compound, symmetry, case, functional, remark, result
cubic Na₃Bi (sodium bismuthide), "Fm3̄m, no. 225", "(1 1 0)-oriented surface, film thickness 8.1 Å", PBEsol+D3(BJ), -, work function Φ 3.55 eV
cubic ordered Ta₀.₂₅Nb₀.₇₅(1 1 0) slab, "Fm3̄m, no. 225", film thickness 6.9 Å, GGA-PBE, doubtful: it includes the strain energy of another functional's geometry, surface formation energy 2.13 J m-2
hexagonal Al2 P3 Sc1(112̄0) slab, "P6̄m2, no. 187", film thickness 7.2 Å, GGA-PBEsol, -, average DOS within approximately ±0.2 eV of the Fermi level 0.301 states/eV per atom
GeSb2Se2Te2, -, "neutral Ge vacancy in a sheet, 28-atom cell, from the pure elements", rVV10, -, ΔEf 1.06 eV
orthorhombic HfGeO₄ (hafnium germanate), "Cmmm, no. 65", "neutral germanium-on-hafnium antisite, 24-atom supercell, -0.8% in-plane biaxial strain, (010)-oriented in the ordered crystal's frame", GGA-PBEsol, -, average nearest-neighbor outward relaxation at the defect site -0.106 Å; largest displacement of a host atom 0.143 Å
hexagonal Mo1 S4 Ta1, "P6̄m2, no. 187", -, PBE+D3(BJ), -, lattice parameter a 3.228 Å; c 11.99 Å
monoclinic Al2 Ga3 In1 Sb6, "Cm, no. 8", -, PET-MAD-S 1.6+D3(BJ) (machine-learned potential), -, Debye characteristic temperature from elastic data 239.7 K
tetragonal Co1 Ni3 Si8, "P4/mmm, no. 123", -, GGA-PBE, -, lattice parameter a 3.828 Å; c 10.81 Å